First-principles data

When H2O adsorbed on bare Mo(110) (coverage 0.89 per nm², intact) is calculated with RPBE (remark: at best metastable, as a reacted form is lower in r2SCAN+rVV10), the length of the shortest adsorbate-to-surface O-Mo bond is 2.40 Å.